First-principles data

[HSE06+D3(BJ)] ordered NbW0.5Mo0.5Se4 in P-6m2, neutral interstitial F, 36-atom simulation cell: density of states within about 0.4 eV of the Fermi energy = 0.184 states/eV per atom
[r2SCAN+D3(BJ)] Bi4ScSbTe9 in Cm, Pb replacing Bi (site 3 of 4), 1 of 12 replaced: energy of substitution = 0.09 eV
[DFT (r2SCAN)] HfGe in Cmcm: mean atomic volume = 18.1 A^3/atom
[hybrid DFT (HSE06)] KPbF2Br in Cmcm, (100) surface, 5.9 Å film: calculated smallest direct gap = 4.922 eV